{"compound": "C2/m MgMoO4(010) on C2/m HgCdO2(11-1)", "method": "r2SCAN+rVV10", "interface separation energy [J/m²]": 0.54, "smallest cross-interface atomic separation [angstrom]": 2.00, "interfacial dipole [eV]": 0.17}
{"compound": "CdSe/HgₓMg₁₋ₓSe (x = 0.3125) (substrate: ZnTe(001))", "method": "HSE06 + SOC", "conduction band step from the first layer to the second layer [eV]": 0.290, "valence band step from the second layer to the first layer [eV]": 0.190, "calculated energy gap of the first layer [eV]": 1.381, "calculated energy gap of the second layer [eV]": 1.861}